Computed values

compound	symmetry	functional	hydrostatic bulk modulus [GPa]
tetragonal C₈H₉CuF₈N₄Sb	P4/nmm	r2SCAN+rVV10	35.0
trigonal Ba₃LaNb₂O₉	P3̄m1	DFT (r2SCAN)	125
orthorhombic Cs₂CO₃ (cesium carbonate)	Pnma	DFT (r2SCAN)	22.8
monoclinic GeWO₄	C2/c	r2SCAN+U	65.7
PbFCl-type calcium hydride chloride	P4/nmm	DFT (r2SCAN)	41.0
monoclinic C₄H₈F₂O₆Pb₂S₂	C2/c	r2SCAN+rVV10	34.4
Sc3Ni8Ag	R3m	DFT (r2SCAN)	157
Ba4RhPd	C2/c	r2SCAN+rVV10	10.5
monoclinic Ca₂B₆O₁₁ (dicalcium hexaborate)	P2₁/c	DFT (r2SCAN)	90.9
Ni3SnSe4	C2	DFT (r2SCAN)	47.6
orthorhombic Zr₂SeS₃	Pmn2₁	r2SCAN+rVV10	27.7
tetragonal Zr₄NbC₄	I4/m	DFT (r2SCAN)	197
orthorhombic La₆SiN₄	Cmcm	DFT (r2SCAN)	86.7
monoclinic ZnGeO₃ (zinc metagermanate)	C2/c	DFT (r2SCAN)	84.1
La5Ir2In	I4/mcm	DFT (r2SCAN)	47.0
monoclinic K₂ZrTe₃	P2₁/c	r2SCAN+rVV10	16.1